Simulation summary

| Crystal | Case | Functional | Remark | Result |
|---|---|---|---|---|
| Σ11 (332)[1-10] symmetric tilt grain boundary in diamond-cubic C | - | r2SCAN meta-GGA | from thin grains and few k-points, so it can be tenths of an eV off | highest filled level measured from the bulk valence band maximum -0.22 eV; E_LUL − E_CBM,bulk -0.18 eV |
| hydroxylated alpha-Al2O3 (0001) surface with 15.3 bridging OH groups per square nanometre | reaction O-H* + SiMe3(NMe2) → O-SiMe3* + HNMe2 (first ligand exchange), in-plane supercell area 1.37 nm² | RPBE//r2SCAN+rVV10 | r2SCAN+rVV10 missed its lab check on barriers; a higher saddle may lie on the way; a lower path may exist; no saddle was found; the by-product is still bonded | activation barrier relative to the adsorbed state 2.74 eV |
| coherent rutile TiO2/SnO2 multilayer with periodic (001) stacking | 5 and 1 cation planes in turn, stress-free, space group Cmcm | r2SCAN+rVV10 | not checked against measurements; the rutile cell can't hold a distortion that may lower it | average length of the bonds to titanium 1.956 Å; shortest Ti–X bond (X = any bonded atom) 1.897 Å; effective coordination number (ECN) of titanium 5.9; largest Ti displacement magnitude u_max from ideal positions 0.10 Å; average length of the bonds to tin 2.048 Å; shortest Sn–X bond (X = any bonded atom) 2.040 Å |
| fluorine incorporated in place of oxygen in an amorphous oxide of In, Ga and Zn in the atomic ratio 4:2:3 | fourfold O site in the pristine host, with Zn at 2.08 Å and In at 2.11, 2.18 and 2.21 Å | HISS | a learned potential made the glass; not checked against measurements; one site in one model | reaction energy ΔE for V_O (charge 0) + ½F2 → filled site (charge +1) with E_F at the conduction band minimum (negative if favourable) -4.95 eV; reaction energy ΔE for V_O (charge +2) + ½F2 → filled site (charge +1) with E_F at the conduction band minimum (negative if favourable) -5.32 eV |
| β-Si3N4 | Cr_Si, charge +1, spin 1/2, about Cs symmetry, nucleus: N with 3 Si at 1.72 to 1.74 Å, 3.38 Å from the atom with the most spin, mean of 2 alike | r2SCAN on HSE06 geometries | in a test radical the isotropic part was over 25% off the all-electron value | isotropic hyperfine parameter A_iso of ¹⁴N -0.63 MHz; b(¹⁴N) in A∥ = a + 2b -0.59 MHz |
| amorphous InGaZnO4 | O atom (bonded to 1 In, 1 Ga and 2 Zn; 2.47 Å from the defect) at an O vacancy (charge +2; the missing O was bonded to 3 In and 1 Zn; nearest metals In at 2.1 Å, Zn at 2.2 Å, In at 2.4 Å, In at 2.9 Å and Ga at 3.0 Å) | LAK on r2SCAN geometries | such values missed their lab check; a learned potential made the glass | ¹⁷O C_Q 2.07 MHz |
| bare Cu(111) | trimethylamine adsorbed, 0.88 nm² cell | rev-vdW-DF2//r2SCAN+rVV10 | this method missed its lab check on desorption | molecular adsorption energy (negative if bound) -0.80 eV |
| wurtzite GaN with Gd on 16.7% of the cation sites | (0001) film at +2% biaxial strain, one quasi-random Ga40Gd8N48 cell, lowest unconstrained path found for polarization reversal in 48 formula units | HSE06 on r2SCAN+rVV10 geometries | not checked against measurements | ferroelectric switching barrier 75.7 meV per formula unit |